First-principles data

Formula  Space group  Functional  Result
CHfZr  C2/m, No. 12  Eliashberg theory (on r2SCAN's linear response, with PBEsol's spin-orbit correction)  r2SCAN electronic specific heat coefficient γ, including any spin-orbit correction 5.93 mJ/(mol K²); r2SCAN superconducting critical temperature from the anisotropic Eliashberg equations with any spin–orbit coupling (SOC) correction applied 1.1 K; electron-phonon coupling strength 0.45; r2SCAN superconducting transition temperature from isotropic Eliashberg theory including any spin-orbit correction 0.8 K; intrinsic London penetration depth from r²SCAN, with any correction for spin-orbit coupling 62 nm; r2SCAN superconducting coherence length in the clean limit, including any spin-orbit correction 510 nm
AsOSmZn  P4/nmm, No. 129  r2SCAN  shear modulus G 41 GPa; Young's modulus E 106 GPa